Compound; Symmetry; Case; Theory; Electron work function [eV]
TiVAs2(10-1) surface; P21/m, No. 11; -; DFT-PBEsol; 4.5
Bi2SnSb2Se4; P-3m1; (01-13) surface; r²SCAN+rVV10; 4.3
SrCr4N4(121) surface; I4/m, No. 87; -; DFT-r2SCAN; 3.4
Mn2Ni(013) surface; Pnma, No. 62; -; DFT-r2SCAN; 4.5
LiFe6Ge4(01-12) surface; R-3m, No. 166; -; DFT-r2SCAN; 4.2
FeRhAl2(110) surface; P4/nmm, No. 129; -; DFT-r2SCAN; 4.8
CaHgGe(100) surface; Pnma, No. 62; -; r²SCAN+rVV10; 2.4
Y12Fe2Ru3Pb(001) surface; Immm, No. 71; -; DFT-r2SCAN; 3.0
lacunar spinel GaNb4S8(100) surface; -; -; DFT-r2SCAN; 5.0
MnIrBe2(331) surface; Fm-3m, No. 225; -; DFT-r2SCAN; 4.4
NbV2Mn6(133) surface; Fmmm, No. 69; -; DFT-r2SCAN; 4.3
TaMn(211) surface; Pm-3m, No. 221; non-spin-polarized; DFT-r2SCAN; 3.8
LuCr2Zn4(301) surface; I4/mmm, No. 139; -; DFT-r2SCAN; 4.1
ScAu2In; Fm-3m; (331) surface; DFT-r2SCAN; 4.3
Cd6BeNiCr16S32(010) surface; Cm, No. 8; -; DFT-r2SCAN; 4.8
Fe2AlB2 MAB phase(041) surface; -; -; DFT-PBEsol; 5.0